DFT results

- missing O atom with S added, near the boundary of amorphous La₂O₃ on amorphous SiO₂, 1.8 Å into the amorphous La2O3 from interface 1: HISS (remark: one site in one model; one charge is only metastable; the glass itself may hold the carrier; the defect moves or rebonds away from this site; includes a wider rearrangement of the stack; its depth differs with its charge; a broken-symmetry spin state; the same calculation in HSE06 missed its lab check) (0/-2) charge transition level above the VBM of amorphous La₂O₃ 5.45 eV